First-principles data

Ba2MgB2S6 (C2/m), (100) surface, 9.9 Å film / HSE06 / E_surf 0.40 J/m^2
NbCoNiAl (F4̄3m), V_Nb⁰ defect, 32-atom cell / PBEsol / D(E) averaged from about 0.4 eV below to about 0.4 eV above EF 0.949 states/eV per atom / spin polarization ratio near the Fermi energy -4.69 % / M_tot per cell 2.716 μB / largest local spin magnetic moment μ_spin 0.431 μB
NbB2 (P-3m1), Pb substituting for Nb, 1 in 18 / r2SCAN+SOC / substitution energy 8.64 eV
BaY2NiO5 (Immm), (100) surface, 5.6 Å film / r²SCAN (remark: not the ground state) / conduction band minimum below the vacuum level 1.90 eV
Ru₂O₅ (C2/m), (100) surface plane, 7.7 Å film / LDA / D(E) averaged from about 0.2 eV below to about 0.2 eV above EF 0.593 states/eV per atom
YAu₈Al₂ (C2/m) / r²SCAN / D(E) averaged from about 0.4 eV below to about 0.4 eV above EF 0.270 states/eV per atom
lead cobalt tungstate (Pb₂CoWO₆) (C2/m), Ga_Co defect, 1 in 4 / r²SCAN (remark: not the ground state; doubtful: the run may have ended in a false, metastable or unconverged electronic or spin state) / calculated max. energy gap near EF 0.354 eV / calculated ε(lowest unoccupied) − ε(highest occupied) 0.000 eV
MnFe₆Ga₆ (Immm), V_Ga⁰ defect (10-fold site), 26-atom cell / BEEF-vdW / D(E) averaged from about 0.4 eV below to about 0.4 eV above EF 0.573 states/eV per atom / spin polarization ratio near the Fermi energy -23.47 % / M_tot per cell 29.52 μB / largest local spin magnetic moment μ_spin 3.675 μB